DFT results

elementary step H2O* → OH* + H* on Br-covered Mo(110) with 6.2 preadsorbed Br atoms per nm², 1.12 nm² surface supercell by harmonic transition-state theory on optB88-vdW//rev-vdW-DF2 (remark: the same calculation in rev-vdW-DF2 missed its lab check on clean surfaces' barriers) => 200 °C forward rate constant, log10(k/s⁻¹) 7.6, 300 °C forward rate constant, log10(k/s⁻¹) 8.5, 400 °C forward rate constant, log10(k/s⁻¹) 9.1, log10 of the reverse rate constant in s⁻¹ at 300 °C, per site at unit coverages -1.5
the reaction (Cp)* → cyclo[CCHCHCHCH]* + H* on Ru(10-11) by harmonic transition-state theory on r2SCAN+rVV10//rev-vdW-DF2 (remark: the same calculation in rev-vdW-DF2 missed its lab check on barriers) => 200 °C forward rate constant, log10(k/s⁻¹) 7.2, 300 °C forward rate constant, log10(k/s⁻¹) 8.2, 400 °C forward rate constant, log10(k/s⁻¹) 9.0, log10 of the reverse rate constant in s⁻¹ at 300 °C, per site at unit coverages 7.0
the reaction CCH2CHC* → CCHCHC* + H* on Rh(211) by harmonic transition-state theory on RPBE//rev-vdW-DF2 => 200 °C forward rate constant, log10(k/s⁻¹) 6.7, 300 °C forward rate constant, log10(k/s⁻¹) 7.8, 400 °C forward rate constant, log10(k/s⁻¹) 8.6, log10 of the reverse rate constant in s⁻¹ at 300 °C, per site at unit coverages 4.9